When the gas-phase dissociative electron attachment e⁻ + SeMe(SiH3) → SeMe + SiH3⁻ is calculated with CCSD(T)//ωB97X-D3(BJ) (remark: not checked against measurements), the thermochemical threshold at 0 K is 1.73 eV.

When the gas-phase reaction SiCl3(NSi2H6) → SiCl3 + NSi2H6 (NSi2H6: disilylamido) is calculated with a collision-limit estimate on PBE0-D3(BJ) (remark: not checked against measurements), the log₁₀ of the upper-bound high-pressure-limit rate coefficient in s⁻¹ at 200 °C is -30.7, the log₁₀ of the upper-bound high-pressure-limit rate coefficient in s⁻¹ at 300 °C is -21.8 and the log₁₀ of the upper-bound high-pressure-limit rate coefficient in s⁻¹ at 400 °C is -15.6.

When a Ge DB backed by three Ge atoms near the Ge(001)/SiO2 interface (0.7 Å into the Ge from interface 1, total charge +1, reaction: Ge-H + H in a bond of the channel → bare Ge + H2) is calculated with r2SCAN + harmonic transition-state theory (remark: one path at one site in one model; only H's modes are counted; no tunnelling; not checked against measurements), the kH/kD for the forward reaction at 125 °C is 2.0, the kH/kD for the forward reaction at 400 °C is 1.7, the deuterium kinetic isotope effect (kH/kD) for the backward reaction at 125 °C is 2.8 and the deuterium kinetic isotope effect (kH/kD) for the backward reaction at 400 °C is 2.2.

We ran PW6B95-D3(BJ)//ωB97X-D3(BJ) on the post-reaction complex for the gas-phase ligand metathesis WCl6 + AlH(CH3)2 → WHCl5 + Al(CH3)2Cl (singlet) (remark: not checked against measurements) and found that its 298 K enthalpy referenced to the isolated reactants is -145.4 kJ/mol.